Computed values

| Crystal | Space group | Functional | E_f [eV per atom] |
|---|---|---|---|
| SrRhGa | P4/nmm | r2SCAN | -0.70 |